* Sc4SiS2(010) surface in Cmmm, orthorhombic: r2SCAN meta-GGA surface energy 0.8 J/m²
* Co2Sn3Se3(10-11) surface in R-3, rhombohedral, spin-paired calculation: r2SCAN meta-GGA surface energy 0.8 J/m²
* Y3ZnIn2 in P-3m1, (01-14) surface: r2SCAN meta-GGA surface energy 1.0 J/m²
* In4SeS5(021) surface in Pmmn, orthorhombic: r2SCAN meta-GGA (remark: may be polar) surface energy 0.3 J/m²
* MnRh3 in Pm-3m, (100) surface: r2SCAN meta-GGA surface energy 2.4 J/m²
* CaIn3 in Pm-3m, (211) surface: r2SCAN meta-GGA surface energy 0.7 J/m²
* C14 TiZn2 in P63/mmc, (10-13) surface: GGA-PBEsol surface energy 1.8 J/m²
* TlBi2F7 in Cmmm, (010) surface: r2SCAN+rVV10 surface energy 0.2 J/m²
* brownmillerite Ca2FeAlO5(101) surface: r2SCAN meta-GGA (remark: may be polar) surface energy 1.4 J/m²
* Mn5Co2 in R-3m, (10-17) surface: r2SCAN meta-GGA surface energy 2.0 J/m²
* AuSiP(01-12) surface in R3m, rhombohedral: r2SCAN meta-GGA (remark: may be polar) surface energy 1.1 J/m²
* Ga4SnSb2Se(102) surface in I-42m, tetragonal: r2SCAN+rVV10 surface energy 0.7 J/m²
* SiTeS(100) surface in C2/m, monoclinic: r2SCAN+rVV10 surface energy 0.1 J/m²
* Ca2PF in Pmmn, (011) surface: r2SCAN meta-GGA surface energy 0.8 J/m²
* CrNiP in Pnma, (110) surface: r2SCAN meta-GGA surface energy 1.8 J/m²
* TiRhAs in Pnma, (013) surface: r2SCAN meta-GGA surface energy 1.7 J/m²
* NiRh4Si2 in R-3m, (01-18) surface: r2SCAN meta-GGA surface energy 2.0 J/m²
* Nb2SbO6F in Imma, (110) surface: r2SCAN meta-GGA (remark: perhaps lowered by a distortion) surface energy 0.8 J/m²
* ScAl2CON(01-12) surface in R3m, rhombohedral: r2SCAN meta-GGA surface energy 1.8 J/m²
* SrPd2As2(104) surface in I4/mmm, tetragonal: r2SCAN meta-GGA surface energy 0.7 J/m²
* In2Te2S(130) surface in Imm2, orthorhombic: r2SCAN+rVV10 surface energy 0.4 J/m²
* NiGaSn in F-43m, (111) surface, no spin: r2SCAN meta-GGA surface energy 1.0 J/m²
* clinoenstatite-type MgGeO3(010) surface: r2SCAN meta-GGA surface energy 1.0 J/m²
* Sr2Cu2CoO2S2(118) surface in I4/mmm, tetragonal: r2SCAN meta-GGA (remark: perhaps lowered by a distortion) surface energy 0.8 J/m²
* Rh2CuZn3(131) surface in Cmmm, orthorhombic: r2SCAN meta-GGA surface energy 1.7 J/m²
* CuCrSnSe4 in Imma, (110) surface: r2SCAN meta-GGA surface energy 0.5 J/m²
* orthorhombic KSCN(100) surface: r2SCAN meta-GGA surface energy 0.2 J/m²
* Fe3CoGa(10-17) surface in R-3m, rhombohedral: r2SCAN meta-GGA surface energy 2.2 J/m²
* Rb2Sb4S7(100) surface in P-1, triclinic: r2SCAN+rVV10 surface energy 0.2 J/m²
* SnV2O6(10-12) surface in P-31m, trigonal: r2SCAN meta-GGA surface energy 0.7 J/m²
* NiSb2O4(210) surface in P42/mbc, tetragonal: r2SCAN+U surface energy 0.5 J/m²
* ScAl3N4(10-1) surface in Cm, monoclinic: r2SCAN meta-GGA surface energy 1.9 J/m²